First-principles data

| crystal | symmetry | case | theory | remark | result |
|---|---|---|---|---|---|
| Cr4Co3IrC2 | Cm | - | DFT-PBEsol | doubtful | net magnetic moment 0.2 μB per atom |
| zinc metagermanate ilmenite | - | - | DFT-HSE06 | - | formation energy -1.7 eV per atom |
| FePd2O6 | P-31m, no. 162 | sheet, 2L | rVV10 | doubtful | work function 7.1 eV |
| MgCdZn2S4 | I-42m, no. 121 | - | DFT-PBEsol | - | volume 21 Å³ per atom |